DFT results

## Ca3LaCr2Ti2O12 (No. 1)
HSE06 results
calculated VBM–CBM gap: 1.91 eV

## Bi14CrO24 (No. 1)
HSE06 results
calculated VBM–CBM gap: 3.22 eV

## CaB2C2 (I4/mcm)
HSE06 results
calculated VBM–CBM gap: 0.98 eV

## Sr3Al2O6 (No. 12)
r2SCAN results
calculated VBM–CBM gap: 3.52 eV
lab value: Sr3Al2O6 (Pa-3): band gap 6.3 eV

## SiAsTe3 (R-3)
r2SCAN+rVV10 results
calculated VBM–CBM gap: 0.78 eV

## BaCdS2 (No. 26), start: HSE06
GW (G0W0@HSE06) results
calculated VBM–CBM gap: 2.95 eV

## TaNbO4 (No. 80)
HSE06 results
calculated VBM–CBM gap: 1.22 eV

## Zn2GaCr3Se8 (R-3m)
HSE06 results
calculated VBM–CBM gap: 1.27 eV

## Co10OsB3 (No. 225)
r2SCAN results
calculated VBM–CBM gap: 0.00 eV

## V3Ga2C (No. 213)
r2SCAN results
calculated VBM–CBM gap: 0.00 eV

## VCo2Pt (No. 166)
r2SCAN results
calculated VBM–CBM gap: 0.00 eV

## Ni3In7 (Im-3m)
HSE06 results
calculated VBM–CBM gap: 0.00 eV

## Li3SbSe4 (No. 121)
r2SCAN results
calculated VBM–CBM gap: 1.86 eV

## GaTeCl (No. 58)
optB86b-vdW results
calculated VBM–CBM gap: 2.03 eV

## Ba3S4I2 (No. 12)
HSE06 results
calculated VBM–CBM gap: 2.97 eV

## KLiTiF6 (No. 62)
HSE06 results
calculated VBM–CBM gap: 6.93 eV

## La5AgS8 (I-4)
HSE06 with spin-orbit coupling results
calculated VBM–CBM gap: 2.43 eV

## C4H6O3N2 (No. 19)
evGW0 results
calculated VBM–CBM gap: 7.35 eV

## Ca3VN3 (No. 63)
HSE06 results
calculated VBM–CBM gap: 1.88 eV

## Sr2Sn (Pnma)
HSE06 results
calculated VBM–CBM gap: 0.59 eV

## monazite-type LaAsO4 (No. 14)
HSE06 results
calculated VBM–CBM gap: 6.41 eV

## RbZnScTe3 (No. 63)
r2SCAN+rVV10 results
calculated VBM–CBM gap: 1.23 eV

## Hg2BeTe3 (No. 36)
r2SCAN+rVV10 results
calculated VBM–CBM gap: 0.81 eV

## blödite (Na2Mg(SO4)2·4H2O)
HSE06 results
calculated VBM–CBM gap: 7.40 eV